Computed values

* alpha-cristobalite SiO₂(001) surface in #92, 5.3 Å thick film: LDA ionisation energy 8.23 eV; vs expt.: SiO2 (amorphous): ionisation energy = 9.4 eV
* PbSnO2, sheet: HSE06@PBE ionisation energy 5.27 eV
* 2H-GaP(10-10) surface, 6.6 Å thick film: PBEsol ionisation energy 5.30 eV; vs expt.: GaP (F-43m): ionisation energy = 6.01 eV
* ScGe2SbS5 in P3m1, sheet, 1 layer: r²SCAN (remark: doubtful) ionisation energy 6.57 eV